- tetragonal Cr2AlB2 [P4/mbm]: DFT-r2SCAN ε_1 at 633 nm 8.9, absorptive part ε_2 of the complex permittivity for 633 nm light 33
- monoclinic Hf2Ga2Al [C2/m]: DFT-r2SCAN ε_1 at 633 nm 5.1, absorptive part ε_2 of the complex permittivity for 633 nm light 23